Simulation summary

r2SCAN+SOC predicts that AlCd2AgSe4 in I-42m, no. 121 has an undoped conductivity σ divided by scattering time τ at 900 K of 0.0033 ×10¹⁸ per Ω m s. HSE06+SOC predicts that Zn2TeS in P-4m2 has an undoped conductivity σ divided by scattering time τ at 900 K of 9.5e-05 ×10¹⁸ per Ω m s. HSE06+SOC predicts that Au7P10I in P-31m, no. 162 has a conductivity-to-relaxation-time ratio (undoped, a direction, 600 K) of 0.0029 ×10¹⁸ per Ω m s, a conductivity-to-relaxation-time ratio (undoped, a direction, 900 K) of 0.069 ×10¹⁸ per Ω m s, an intrinsic σ/τ along c at 600 K of 0.0028 ×10¹⁸ per Ω m s and an intrinsic σ/τ along c at 900 K of 0.070 ×10¹⁸ per Ω m s. r2SCAN+SOC gives CuPtPS2 in Cmc21 (remark: The undoped crystal's own electrons and holes change the coefficient by 10 μV/K or more up to 10¹⁹ per cm³ at 300 K, up to 10¹⁹ at 600 K and up to 10²⁰ at 900 K, and the second set's often at heavier doping and lower temperature too. Those values, of which some even have their sign reversed, hang on the gap, and on giving electrons and holes the same relaxation time. r2SCAN usually makes a gap too narrow. HSE06 gives these bands a gap of 0.71 eV) an intrinsic σ/τ along c at 300 K of 0.12 ×10¹⁸ per Ω m s, an intrinsic σ/τ along c at 600 K of 1.0 ×10¹⁸ per Ω m s and an intrinsic σ/τ along c at 900 K of 2.8 ×10¹⁸ per Ω m s. HSE06+SOC predicts that Bi2TeS2 in R3m, no. 160 has an undoped conductivity σ divided by scattering time τ at 300 K of 0.0026 ×10¹⁸ per Ω m s, an undoped conductivity σ divided by scattering time τ at 600 K of 0.15 ×10¹⁸ per Ω m s and an undoped conductivity σ divided by scattering time τ at 900 K of 0.75 ×10¹⁸ per Ω m s. r2SCAN+SOC gives VAg5O4F2 in Amm2, no. 38 (remark: The undoped crystal's own electrons and holes change the coefficient by 10 μV/K or more up to 10¹⁹ per cm³ at 900 K, and the second set's often at heavier doping and lower temperature too. Those values hang on the gap, and on giving electrons and holes the same relaxation time. r2SCAN usually makes a gap too narrow. HSE06 gives these bands a gap of 1.97 eV) an undoped conductivity σ divided by scattering time τ at 600 K of 0.00064 ×10¹⁸ per Ω m s and an undoped conductivity σ divided by scattering time τ at 900 K of 0.027 ×10¹⁸ per Ω m s. r2SCAN+SOC gives Cu3SbS4 in Pmn21 (remark: The undoped crystal's own electrons and holes change the coefficient by 10 μV/K or more up to 10²⁰ per cm³ at 300 K, up to 10²⁰ at 600 K and up to 10²¹ at 900 K, and the second set's often at heavier doping and lower temperature too. Those values, of which some even have their sign reversed, hang on the gap, and on giving electrons and holes the same relaxation time. r2SCAN usually makes a gap too narrow. HSE06 gives these bands a gap of 0.49 eV) an intrinsic σ/τ along c at 300 K of 0.84 ×10¹⁸ per Ω m s, an intrinsic σ/τ along c at 600 K of 3.3 ×10¹⁸ per Ω m s and an intrinsic σ/τ along c at 900 K of 7.4 ×10¹⁸ per Ω m s. HSE06+SOC gives Ga5P3Se3 in Pmm2, no. 25 an undoped conductivity σ divided by scattering time τ at 900 K of 0.00036 ×10¹⁸ per Ω m s. r2SCAN+SOC gives BaSrSn in Pnma (remark: The undoped crystal's own electrons and holes change the coefficient by 10 μV/K or more up to 10¹⁹ per cm³ at 600 K and up to 10²⁰ at 900 K, and the second set's often at heavier doping and lower temperature too. Those values, of which some even have their sign reversed, hang on the gap, and on giving electrons and holes the same relaxation time. r2SCAN usually makes a gap too narrow. HSE06 gives these bands a gap of 0.33 eV) a conductivity-to-relaxation-time ratio (undoped, a direction, 300 K) of 0.0074 ×10¹⁸ per Ω m s, a conductivity-to-relaxation-time ratio (undoped, a direction, 600 K) of 0.39 ×10¹⁸ per Ω m s, a conductivity-to-relaxation-time ratio (undoped, a direction, 900 K) of 1.8 ×10¹⁸ per Ω m s, an intrinsic electrical conductivity in the b direction divided by the relaxation time at 300 K of 0.0034 ×10¹⁸ per Ω m s, an intrinsic electrical conductivity in the b direction divided by the relaxation time at 600 K of 0.19 ×10¹⁸ per Ω m s and an intrinsic electrical conductivity in the b direction divided by the relaxation time at 900 K of 0.89 ×10¹⁸ per Ω m s. r2SCAN+SOC predicts that Bi2Te3-type In2Te3 (remark: The undoped crystal's own electrons and holes change the coefficient by 10 μV/K or more up to 10²¹ per cm³ at 300 K, up to 10²¹ at 600 K and up to 10²¹ at 900 K, and the second set's often at heavier doping and lower temperature too. Those values hang on the overlap, and on giving electrons and holes the same relaxation time. r2SCAN can close a real gap. HSE06 gives these bands no gap) has an undoped conductivity σ divided by scattering time τ at 300 K of 120 ×10¹⁸ per Ω m s, an undoped conductivity σ divided by scattering time τ at 600 K of 120 ×10¹⁸ per Ω m s and an undoped conductivity σ divided by scattering time τ at 900 K of 120 ×10¹⁸ per Ω m s. r2SCAN+SOC predicts that USb2O6 in C2/m, no. 12 (remark: The undoped crystal's own electrons and holes change the coefficient by 10 μV/K or more up to 10¹⁸ per cm³ at 900 K, and the second set's often at heavier doping and lower temperature too. Those values hang on the gap, and on giving electrons and holes the same relaxation time. r2SCAN usually makes a gap too narrow. HSE06 gives these bands a gap of 2.43 eV) has a conductivity-to-relaxation-time ratio (undoped, most conductive direction, 900 K) of 0.015 ×10¹⁸ per Ω m s, an undoped σ/τ along the second-best conducting axis at 900 K of 0.0096 ×10¹⁸ per Ω m s and a σ3/τ (undoped, 900 K) of 0.0056 ×10¹⁸ per Ω m s. r2SCAN+SOC predicts that Ga3Cs in I-4m2, no. 119 (remark: The undoped crystal's own electrons and holes change the coefficient by 10 μV/K or more up to 10¹⁹ per cm³ at 600 K and up to 10²⁰ at 900 K, and the second set's often at heavier doping and lower temperature too. Those values hang on the gap, and on giving electrons and holes the same relaxation time. r2SCAN usually makes a gap too narrow. HSE06 gives these bands a gap of 0.43 eV) has an undoped conductivity σ divided by scattering time τ at 300 K of 0.016 ×10¹⁸ per Ω m s, an undoped conductivity σ divided by scattering time τ at 600 K of 0.84 ×10¹⁸ per Ω m s and an undoped conductivity σ divided by scattering time τ at 900 K of 3.9 ×10¹⁸ per Ω m s. HSE06+SOC predicts that Nb2O3 in R-3, no. 148 (remark: The electrons are so heavy that they may hop rather than move in bands, which the calculation assumes) has a conductivity-to-relaxation-time ratio (undoped, a direction, 300 K) of 0.00054 ×10¹⁸ per Ω m s, a conductivity-to-relaxation-time ratio (undoped, a direction, 600 K) of 0.14 ×10¹⁸ per Ω m s, a conductivity-to-relaxation-time ratio (undoped, a direction, 900 K) of 0.93 ×10¹⁸ per Ω m s, an intrinsic σ/τ along c at 300 K of 0.00037 ×10¹⁸ per Ω m s, an intrinsic σ/τ along c at 600 K of 0.090 ×10¹⁸ per Ω m s and an intrinsic σ/τ along c at 900 K of 0.62 ×10¹⁸ per Ω m s. HSE06+SOC gives ZrCu2SeS2 in C2/m, no. 12 a conductivity-to-relaxation-time ratio (undoped, most conductive direction, 600 K) of 6.1e-05 ×10¹⁸ per Ω m s, a conductivity-to-relaxation-time ratio (undoped, most conductive direction, 900 K) of 0.0060 ×10¹⁸ per Ω m s, an undoped σ/τ along the second-best conducting axis at 600 K of 1.8e-05 ×10¹⁸ per Ω m s, an undoped σ/τ along the second-best conducting axis at 900 K of 0.0021 ×10¹⁸ per Ω m s, a σ3/τ (undoped, 600 K) of 1.4e-05 ×10¹⁸ per Ω m s and a σ3/τ (undoped, 900 K) of 0.0013 ×10¹⁸ per Ω m s. r2SCAN+SOC gives RuAsP in Pmn2_1, no. 31 (remark: The undoped crystal's own electrons and holes change the coefficient by 10 μV/K or more up to 10¹⁸ per cm³ at 600 K and up to 10¹⁹ at 900 K, and the second set's often at heavier doping and lower temperature too. Those values hang on the gap, and on giving electrons and holes the same relaxation time. r2SCAN usually makes a gap too narrow. HSE06 gives these bands a gap of 0.98 eV) an undoped conductivity σ divided by scattering time τ at 300 K of 3.3e-05 ×10¹⁸ per Ω m s, an undoped conductivity σ divided by scattering time τ at 600 K of 0.032 ×10¹⁸ per Ω m s and an undoped conductivity σ divided by scattering time τ at 900 K of 0.44 ×10¹⁸ per Ω m s. r2SCAN+SOC gives In2CaBa2As4 in C2/m, no. 12 (remark: The undoped crystal's own electrons and holes change the coefficient by 10 μV/K or more up to 10¹⁹ per cm³ at 600 K and up to 10¹⁹ at 900 K, and the second set's often at heavier doping and lower temperature too. Those values, of which some even have their sign reversed, hang on the gap, and on giving electrons and holes the same relaxation time. r2SCAN usually makes a gap too narrow. HSE06 gives these bands a gap of 0.76 eV) a conductivity-to-relaxation-time ratio (undoped, most conductive direction, 300 K) of 0.00041 ×10¹⁸ per Ω m s, a conductivity-to-relaxation-time ratio (undoped, most conductive direction, 600 K) of 0.12 ×10¹⁸ per Ω m s, a conductivity-to-relaxation-time ratio (undoped, most conductive direction, 900 K) of 1.0 ×10¹⁸ per Ω m s, an undoped σ/τ along the second-best conducting axis at 300 K of 0.00033 ×10¹⁸ per Ω m s, an undoped σ/τ along the second-best conducting axis at 600 K of 0.091 ×10¹⁸ per Ω m s and an undoped σ/τ along the second-best conducting axis at 900 K of 0.71 ×10¹⁸ per Ω m s. HSE06+SOC gives gray As in R-3m a conductivity-to-relaxation-time ratio (undoped, a direction, 300 K) of 130 ×10¹⁸ per Ω m s, a conductivity-to-relaxation-time ratio (undoped, a direction, 600 K) of 130 ×10¹⁸ per Ω m s, a conductivity-to-relaxation-time ratio (undoped, a direction, 900 K) of 140 ×10¹⁸ per Ω m s, an intrinsic σ/τ along c at 300 K of 110 ×10¹⁸ per Ω m s, an intrinsic σ/τ along c at 600 K of 110 ×10¹⁸ per Ω m s and an intrinsic σ/τ along c at 900 K of 110 ×10¹⁸ per Ω m s. HSE06+SOC gives NbTlOBr4 in C2, no. 5 a conductivity-to-relaxation-time ratio (undoped, most conductive direction, 900 K) of 0.00044 ×10¹⁸ per Ω m s, an undoped σ/τ along the second-best conducting axis at 900 K of 0.00011 ×10¹⁸ per Ω m s and a σ3/τ (undoped, 900 K) of 4.9e-05 ×10¹⁸ per Ω m s. r2SCAN+SOC gives Ba3P4 in Fdd2, no. 43 (remark: The undoped crystal's own electrons and holes change the coefficient by 10 μV/K or more up to 10¹⁸ per cm³ at 600 K and up to 10¹⁹ at 900 K, and the second set's often at heavier doping and lower temperature too. Those values, of which some even have their sign reversed, hang on the gap, and on giving electrons and holes the same relaxation time. r2SCAN usually makes a gap too narrow. HSE06 gives these bands a gap of 1.09 eV) an intrinsic σ/τ along c at 300 K of 2.5e-06 ×10¹⁸ per Ω m s, an intrinsic σ/τ along c at 600 K of 0.0056 ×10¹⁸ per Ω m s and an intrinsic σ/τ along c at 900 K of 0.11 ×10¹⁸ per Ω m s. r2SCAN+SOC predicts that SnMgAsP in Cc, no. 9 has an undoped conductivity σ divided by scattering time τ at 900 K of 0.00098 ×10¹⁸ per Ω m s. HSE06+SOC gives AgBiP2S6 in P-1 an undoped conductivity σ divided by scattering time τ at 900 K of 0.00039 ×10¹⁸ per Ω m s. HSE06+SOC predicts that Ta2PdSe2S4 in C2/m has a conductivity-to-relaxation-time ratio (undoped, most conductive direction, 300 K) of 93 ×10¹⁸ per Ω m s, a conductivity-to-relaxation-time ratio (undoped, most conductive direction, 600 K) of 110 ×10¹⁸ per Ω m s, a conductivity-to-relaxation-time ratio (undoped, most conductive direction, 900 K) of 120 ×10¹⁸ per Ω m s, an undoped σ/τ along the second-best conducting axis at 300 K of 12 ×10¹⁸ per Ω m s, an undoped σ/τ along the second-best conducting axis at 600 K of 13 ×10¹⁸ per Ω m s and an undoped σ/τ along the second-best conducting axis at 900 K of 15 ×10¹⁸ per Ω m s. r2SCAN+SOC gives Zn7CdSe8 in F-43m, no. 216 an undoped conductivity σ divided by scattering time τ at 900 K of 0.00033 ×10¹⁸ per Ω m s. r2SCAN+SOC gives AuSr2N in Cmcm, no. 63 (remark: The undoped crystal's own electrons and holes change the coefficient by 10 μV/K or more up to 10²⁰ per cm³ at 300 K, up to 10²⁰ at 600 K and up to 10²¹ at 900 K, and the second set's often at heavier doping and lower temperature too. Those values, of which some even have their sign reversed, hang on the gap, and on giving electrons and holes the same relaxation time. r2SCAN can close a real gap. HSE06 gives these bands a gap of 0.05 eV) an intrinsic σ/τ along c at 300 K of 6.9 ×10¹⁸ per Ω m s, an intrinsic σ/τ along c at 600 K of 18 ×10¹⁸ per Ω m s and an intrinsic σ/τ along c at 900 K of 26 ×10¹⁸ per Ω m s. r2SCAN+SOC predicts that KAuO2 in Pmmm has an undoped conductivity σ divided by scattering time τ at 900 K of 0.00067 ×10¹⁸ per Ω m s. HSE06+SOC gives CdSe in R3m, no. 160 an undoped conductivity σ divided by scattering time τ at 900 K of 0.00067 ×10¹⁸ per Ω m s. HSE06+SOC gives hexagonal In2ZnS4 in P-3m1, no. 164 a conductivity-to-relaxation-time ratio (undoped, a direction, 600 K) of 0.00072 ×10¹⁸ per Ω m s and a conductivity-to-relaxation-time ratio (undoped, a direction, 900 K) of 0.028 ×10¹⁸ per Ω m s. HSE06+SOC predicts that zinc blende BP in F-43m, no. 216 has an undoped conductivity σ divided by scattering time τ at 900 K of 9e-05 ×10¹⁸ per Ω m s. r2SCAN+SOC predicts that Pt3Ge in I4/mcm, no. 140 (remark: The undoped crystal's own electrons and holes change the coefficient by 10 μV/K or more up to 10²¹ per cm³ at 300 K, up to 10²¹ at 600 K and up to 10²¹ at 900 K, and the second set's often at heavier doping and lower temperature too. Those values hang on the overlap, and on giving electrons and holes the same relaxation time. HSE06 gives these bands no gap) has a conductivity-to-relaxation-time ratio (undoped, a direction, 300 K) of 32 ×10¹⁸ per Ω m s, a conductivity-to-relaxation-time ratio (undoped, a direction, 600 K) of 45 ×10¹⁸ per Ω m s, a conductivity-to-relaxation-time ratio (undoped, a direction, 900 K) of 59 ×10¹⁸ per Ω m s, an intrinsic σ/τ along c at 300 K of 40 ×10¹⁸ per Ω m s, an intrinsic σ/τ along c at 600 K of 48 ×10¹⁸ per Ω m s and an intrinsic σ/τ along c at 900 K of 56 ×10¹⁸ per Ω m s. HSE06+SOC gives Pd3Cs2Se4 in Fmmm, no. 69 an undoped conductivity σ divided by scattering time τ at 900 K of 0.00022 ×10¹⁸ per Ω m s. HSE06 predicts that HoPdBi in F-43m has an undoped conductivity σ divided by scattering time τ at 300 K of 0.042 ×10¹⁸ per Ω m s, an undoped conductivity σ divided by scattering time τ at 600 K of 0.91 ×10¹⁸ per Ω m s and an undoped conductivity σ divided by scattering time τ at 900 K of 3.6 ×10¹⁸ per Ω m s. r2SCAN+SOC predicts that Dy2O2Te in I4/mmm, no. 139 has an undoped conductivity σ divided by scattering time τ at 900 K of 0.0048 ×10¹⁸ per Ω m s.